Calculations on Mg5PrY2 (I4/mmm) with SOGGA yield a density of states within about 0.2 eV of the Fermi level of 2.514 states/eV per atom, a spin polarisation near the Fermi level of 67.92 % and a largest spin moment on one atom of 2.082 μB.
Calculations on ZnAl2O4 (Cmcm) with rMGGAC yield a hole mass (harmonic mean over directions) of 1.478 m_e.
Calculations on Ba3Mg2Cu2As4 (P-3m1) with GGA-PBEsol yield a shear modulus (Hill average) of 36.52 GPa, a Young's modulus (Hill average) of 89.55 GPa, an elastic constant C11 of 106.4 GPa, an elastic constant C12 of 32.78 GPa and an elastic constant C13 of 30.33 GPa.
With PET-OMat-S (machine-learned potential), we obtain for ordered In0.5Ga0.5S0.5Te0.5 (Ima2) a formation energy of -0.28 eV per atom.
With HSE06, we obtain for ordered PbMg0.5Cd0.5SnSe3 (C2) a calculated smallest direct gap of 0.926 eV.
Calculations on Ti8Fe6IrPt (I4/mmm) (-2% biaxial strain in the (110) plane) with PET-MAD-S 1.6 (machine-learned potential) (remark: doubtful: the cell isn't fully relaxed) yield an energy relative to the unstrained cell of -12.84 meV/atom and a mean in-plane stress, positive in tension of -4.100 GPa.
Calculations on Co3Ni (P63/mmc) (-1.6% uniaxial strain along [1-100]) with GGA-PBEsol yield a density of states within about 0.2 eV of the Fermi level of 0.674 states/eV per atom, a spin polarisation near the Fermi level of -53.89 %, a largest spin moment on one atom of 1.618 μB, an energy relative to the unstrained cell of 2.752 meV/atom and a uniaxial stress, positive in tension of -5.454 GPa.
Calculations on CaNiO3 (Pm-3m) with GGA-PBEsol (remark: doubtful) yield a formation energy of -1.56 eV per atom.
Calculations on Ga5AlP2Sb4 (C2) (-0.8% biaxial strain in the (001) plane) with r²SCAN yield a volume of 25.4 Å³ per atom.
Calculations on Al2TeO6 (P-31m) with r²SCAN yield a formation energy of -2.36 eV per atom.
Calculations on ordered PbI1.5Br0.5 (P-3m1) with PET-MAD-S 1.6 (machine-learned potential) yield a lowest optical phonon at the zone centre (negative if imaginary) of -42.34 cm⁻¹.
Calculations on V3Co2Al (Fd-3m) with GGA-PBE yield a volume of 12.8 Å³ per atom.